Simulation summary

La-Pd-Cd compound LaPdCd₂ (Cmcm)
functional: DFT (r2SCAN)
density: 8.40 g/cm³
energy above competing phases: -56 meV/atom
cohesive energy: 3.18 eV/atom
states at Fermi level: 0.41 per eV per atom

Bi3Se4 (R-3m)
functional: DFT (r2SCAN)
density: 7.41 g/cm³
energy above competing phases: 79 meV/atom
cohesive energy: 2.75 eV/atom
states at Fermi level: 0.37 per eV per atom

LaB₂C₄ (Cc)
functional: DFT (PBEsol)
density: 4.18 g/cm³
states at Fermi level: 0.14 per eV per atom

CaGaCl₃ (calcium gallium chloride) (R3c)
functional: DFT (r2SCAN)
density: 2.46 g/cm³
energy above competing phases: 93 meV/atom
cohesive energy: 3.68 eV/atom